Within DFT-r2SCAN, a substitutional B impurity at the In site in bixbyite In2O3 (Ia-3, No. 206) (In site of point symmetry C2, +2 charge state, B displaced from the lattice site on relaxation) is found to have an on-site IFC of B (softest axis) of 18.7 eV/Å², an intermediate principal on-site spring constant k_mid of boron of 26.6 eV/Å² and a B self-force constant along the stiffest principal axis of 30.6 eV/Å².
An interstitial B atom in B3 AlP (q = +1) was studied in DFT-HSE06 (remark: from a small supercell, whose images affect the defect strongly), where its on-site IFC of B (softest axis) equals 2.5 eV/Å², its intermediate principal on-site spring constant k_mid of boron equals 2.5 eV/Å² and its B self-force constant along the stiffest principal axis equals 41.6 eV/Å².